Calculated properties

## Ge–Ge bond cleavage by water in the Ge cluster model GeH$_2$(OH)-GeH$_3$ in the aqueous phase, adduct-free direct route in pure H₂O, 3 explicit waters in addition to the reactants
ωB97M-V/SMD//B3LYP-D4 results
remark: this method missed its lab check; in ωB97M-V/SMD it lies below a neighboring minimum, so is no barrier from that side
TS2 free energy referenced to the free reactants (H-transfer step, T = 25 °C): 129.0 kJ/mol

## subsurface interstitial O under the Cu(111) surface, 2.0 O atoms/nm², most stable site up to 2.15 Å deep
rev-vdW-DF2 results
O height above the topmost atoms of the clean surface: -0.70 Å
d$_{min}$(O–Cu): 1.91 Å
net charge on oxygen (Bader partitioning): -1.07 e